Calculated properties

Q: What does DFT-PBEsol give for Ta2O5 [Pbam] (remark: doubtful: it includes the strain energy of another functional's geometry)?
A: The E_f is -2.80 eV atom⁻¹.
Experimentally, Ta2O5 (β) has a formation enthalpy of -489 kcal/mol (powder, 298.15 K, combustion bomb calorimetry).

Q: What does SevenNet-l3i5 (machine-learned potential) give for TaBiN2Cl2 [No. 65]?
A: The E_f is -0.54 eV atom⁻¹.

Task: estimate the PET-OMat-S (machine-learned potential) result for GaAlN2 [P2/m].
Answer: E_f -0.24 eV atom⁻¹

Task: estimate the SCAN result for HfNbCN [P4/mmm].
Answer: E_f -1.29 eV atom⁻¹

Q: What does MACE-MPA-0 (machine-learned potential) give for PbCu3 [No. 187]?
A: The E_f is 0.36 eV atom⁻¹.

Q: What does DFT-PBE give for ordered Cd0.5Hg0.5Se [No. 115]?
A: The E_f is -0.48 eV atom⁻¹.

Q: What does DFT-r2SCAN give for Hf2As2S [No. 164]?
A: The E_f is -0.94 eV atom⁻¹.

Q: What does AM05 give for ZnCd3SSe3 [No. 6] (remark: doubtful: it includes the strain energy of another functional's geometry)?
A: The E_f is -0.59 eV atom⁻¹.

Task: estimate the vdW-DF-cx result for TaSi4C3Ge2 [No. 156] (remark: doubtful: it includes the strain energy of another functional's geometry).
Answer: E_f 0.11 eV atom⁻¹

Task: estimate the DFT-PBEsol result for SrC2N2S2 [No. 15].
Answer: E_f -0.46 eV atom⁻¹

Q: What does PBE+D3(BJ) give for W3ZrS4Te4 [P3m1]?
A: The E_f is -0.59 eV atom⁻¹.

Q: What does PBE+D3(BJ) give for MoPtSe2Te2 [No. 156]?
A: The E_f is -0.18 eV atom⁻¹.